Computed values

Compound  Symmetry  Method  Lowest optical phonon at the zone centre (negative if imaginary) [cm⁻¹]
Fe5Co4Pd  P4/m  PET-OMat-S (machine-learned potential)  96.29